Computed values

Calculations on Ir₂Si (Fm-3m, no. 225) with HSE06 yield a lowest ω_opt(Γ) (< 0 if imaginary) of 154.2 1/cm.
Calculations on pyrite-type GeN₂ (Pa-3, no. 205) (+1.5% biaxial strain parallel to (001)) with r²SCAN yield a lowest ω_opt(Γ) (< 0 if imaginary) of 217.1 1/cm, a mean electronic dielectric constant ε∞ of 6.921 and a long-wavelength index of refraction (isotropic average) of 2.631.
With MACE-MPA-0 (machine-learned potential), we obtain for Ti₃GaC (Cmcm, no. 63) (ε = -2.4% along [001], all other strain components zero) a lowest ω_opt(Γ) (< 0 if imaginary) of 120.1 1/cm.
With PBEsol, we obtain for ordered Ga₀.₅Al₀.₅As (P3m1, no. 156) (+1.5% biaxial strain parallel to (0001)) a lowest ω_opt(Γ) (< 0 if imaginary) of 61.29 1/cm, an orientation-averaged phonon thermal conductivity at 300 K of 32.68 W m-1 K-1, an in-plane (⊥ c) lattice thermal conductivity at 300 K of 34.63 W m-1 K-1 and a mean phonon thermal conductivity κph at 300 K, excluding phonon-isotope scattering of 33.13 W m-1 K-1. As measured, unstrained Ga0.5Al0.5As (alloy, F-43m) has a thermal conductivity of 11 W/(m K) (alloy).